DFT results

With r²SCAN+rVV10, we obtain for B1 Cs1 N2 Rb2 (I4/mmm) a density of 4.18 g/cm³, an energy above competing phases of 8 meV/atom and a cohesive energy of 3.61 eV/atom.
Calculations on Al2 Be3 Co1 (P4_332) with r2SCAN meta-GGA yield a density of 3.75 g/cm³, a cohesive energy of 4.14 eV/atom and a states at Fermi level of 0.338 per eV per atom.